{"formula": "Cu2Pd5La5", "sg": "C2/m", "xc": "r²SCAN", "shear modulus of elasticity [GPa]": 16, "Young's modulus (Y) [GPa]": 44}
{"formula": "RbVN2", "sg": "I-42d", "xc": "r²SCAN", "ρ [g cm⁻³]": 4.00, "decomposition energy (negative if stable) [meV per atom]": -195, "cohesive energy of the solid [eV/atom]": 4.69}
{"formula": "Ga2CuAsTe2", "sg": "I-4m2", "xc": "a fit to the RPA's screening (on r2SCAN's bands)", "screening parameter μ [Å⁻¹]": 1.18}
{"formula": "Mo2TaTi2", "sg": "R-3m", "xc": "r²SCAN", "remark": "the magnetic order is undecided", "maximum local magnetic moment [Bohr magnetons]": 0.10, "magnetization [T]": 0.04, "absolute value of the spin polarization at EF [%]": 3, "min(E_non-FM) − EFM [meV per magnetic atom]": 0.0}
{"formula": "Ta3In", "sg": "Fm-3m", "case": "(100) surface", "xc": "r²SCAN", "work function Φ [eV]": 3.94}
{"formula": "Pd5BaAs2", "sg": "I4/mmm", "xc": "r²SCAN", "enthalpy of formation [eV/atom]": -0.33}
{"formula": "ordered GaSb0.125P0.875", "sg": "F-43m", "xc": "HSE", "calculated bandgap energy [eV]": 1.55}
{"formula": "Pb5Te4Se", "sg": "I4/mmm", "xc": "r2SCAN+rVV10", "bulk modulus K [GPa]": 46}
{"formula": "WMg3N4", "sg": "Pmn2_1", "xc": "r²SCAN", "STH level depth [eV]": 0.60, "hole self-trapping energy [eV]": 0.122}
{"formula": "RhFeSb6", "sg": "C2/m", "xc": "r²SCAN", "maximum local magnetic moment [Bohr magnetons]": 1.59, "magnetization [T]": 0.00, "absolute value of the spin polarization at EF [%]": 0.00, "min(E_non-FM) − EFM [meV per magnetic atom]": -25}
{"formula": "NiGeTeO6", "sg": "P312", "case": "ion: Cu, by: interstitial, directions: 1", "xc": "HSE06 (on a learned potential's structures, which DFT didn't relax again where its forces were small, with any size correction from that potential's own relaxations, and in HSE06's lattice)", "remark": "here with no correction for the supercell's size", "Em (Cu_i, lowest-barrier path, HSE06) [eV]": 0.781}
{"formula": "Fe3Ge2", "sg": "R-3m", "xc": "r²SCAN", "minimum site-exchange energy of two unlike atoms [eV]": 2.29}
{"formula": "K3MoCl6", "sg": "P21/c", "xc": "r2SCAN+U+rVV10", "atomic volume [Å^3/atom]": 27.0}
{"formula": "Pt4Ni4Fe", "sg": "I4/mmm", "case": "(301) slab", "xc": "r²SCAN", "work function Φ [eV]": 5.09}
{"formula": "AlAg6Li2", "sg": "P4_2/mnm", "case": "(210) slab", "xc": "r²SCAN", "surface energy σ [J/m²]": 1.02}
{"formula": "ordered WTe0.5S1.5", "sg": "Imm2", "xc": "r2SCAN+rVV10", "ρ [g cm⁻³]": 7.95, "decomposition energy (negative if stable) [meV per atom]": 47, "cohesive energy of the solid [eV/atom]": 5.42}